Simulation summary

Compound & System & Functional & Remark & ¹⁷O quadrupole coupling constant (C_Q) [MHz] \\
\hline
amorphous InGaZnO4 of low density (5.53 g/cm³) & O atom (bonded to 3 Ga; 2.87 Å from the defect) at interstitial H (charge -1; as a hydroxyl; nearest metals Zn at 2.4 Å, Zn at 2.4 Å, Ga at 2.5 Å, In at 2.9 Å and Ga at 2.9 Å) & HSE06 on r2SCAN geometries & such values missed their lab check; a learned potential made the glass; metals trap two of the electrons, and in HSE06 such forms are almost never as stable as charge +1; includes a lasting rearrangement of the glass & 5.93 \\